DFT results

Formula  Method  Remark  Energy of reaction with all species adsorbed separately [eV]
reaction of adsorbed ZrBr4 with adsorbed AlH3 to adsorbed AlH3Br and adsorbed ZrBr3 on Al-terminated D0₂₃-ZrAl3(110)  r2SCAN+rVV10//rev-vdW-DF2  this method puts whole depositions too far uphill  0.76